Computed values

Crystal  Space group  Theory  Result
BeIn₂I₄  No. 4  r2SCAN+rVV10  average partial charge on beryllium by Bader partitioning 1.62 e; average partial charge on indium by Bader partitioning 0.67 e; average partial charge on iodine by Bader partitioning -0.74 e
Ti₂Pd₃In  No. 164  r²SCAN  average partial charge on titanium by Bader partitioning 1.50 e; average partial charge on palladium by Bader partitioning -1.10 e; average partial charge on indium by Bader partitioning 0.31 e